With r²SCAN with HSE06 band edges, we obtain for a substitutional aluminum impurity at the tin site in Cu2ZnSnSe3S (No. 1) a transition level above valence band (0/-1) of 0.03 eV and a transition level below conduction band (0/-1) of 0.87 eV. With r²SCAN with HSE06 band edges, we obtain for interstitial Cu in TeO3 (R-3c) (in equilibrium with the phases into which the crystal would decompose) (remark: further charges may be stable) a formation energy with Fermi level at valence band top (charge +3) of -4.54 eV, a formation energy with Fermi level at valence band top (charge +2) of -3.28 eV and a formation energy with Fermi level at valence band top (charge +1) of -0.85 eV. With r²SCAN with HSE06 band edges, we obtain for Li on Zn's site in Zn2Si2AsP3 (C2) (in the growth that favours it most) a formation energy with Fermi level in mid gap of 0.45 eV. With r²SCAN with HSE06 band edges, we obtain for a substitutional lithium impurity at the strontium site in tetragonal double perovskite Sr2GaSbO6 (remark: further charges may be stable) an emission width at 300 K (electron capture at charge 0) of 0.62 eV. With DFT-r2SCAN, we obtain for the (100) surface of LaPS (No. 62) (P-terminated, with LaS beneath) an outer atoms move out from slab middle (P) of -0.10 Å. With DFT-r2SCAN, we obtain for a pair made of nitrogen on a lattice site and sulfur on a lattice site in C (No. 227) (remark: N_C–S_C(-1) has rearranged away from the named sites) a metastable transition level above valence band (0/-1) of 3.29 eV. With r²SCAN with HSE06 band edges, we obtain for Ge on As's site in LiAsF6 (R-3) (in the growth that favours it most) (remark: further charges may be stable) a formation energy with Fermi level at valence band top (charge 0) of 0.29 eV and a formation energy with Fermi level at valence band top (charge -1) of 4.23 eV. Calculations on a tellurium monovacancy in Sc6TeO12 (No. 148) with DFT-HSE06 (remark: further charges may be stable) yield a transition level above valence band (0/-2) of 2.30 eV, a transition level below conduction band (0/-2) of 3.10 eV, a transition level above valence band (-2/-6) of 2.92 eV and a transition level below conduction band (-2/-6) of 2.48 eV. With DFT-r2SCAN, we obtain for a chemically disordered alloy of Zr0.5Ti0.5B2 (No. 191) a mean nearest neighbour distances (Ti–B) of 2.45 Å and a mean nearest neighbour distances (Zr–B) of 2.49 Å. With DFT-r2SCAN, we obtain for a chemically disordered alloy of ZrSi0.25Ge0.75 (No. 62) a formation energy of -0.90 eV/atom. With DFT-HSE06, we obtain for AuInSe2 (P-1) a computed layer band gap of 2.12 eV. Calculations on the (100) surface of DyRhIn5 (No. 123) (terminated by a half layer of In, with DyRhIn2 beneath) with DFT-r2SCAN yield a work function of 4.27 eV. With DFT-HSE06, we obtain for interstitial H in Ge4Se9 (Pca21) a transition level above valence band (+1/-1) of 1.52 eV and a transition level below conduction band (+1/-1) of 0.83 eV. With r²SCAN+rVV10, we obtain for the (111) surface of YbPdBi (F-43m) (ending in Yb over Pd) a work function of 2.65 eV. With DFT-HSE06, we obtain for a substitutional lead impurity at the bismuth site in TlBiS2 (No. 166) a transition level above valence band (0/-1) of 0.00 eV and a transition level below conduction band (0/-1) of 0.83 eV. Calculations on a sodium monovacancy in RbNa2BO3 (No. 59) with r²SCAN with HSE06 band edges (remark: further charges may be stable) yield an emission width at 300 K (electron capture at charge 0) of 0.78 eV.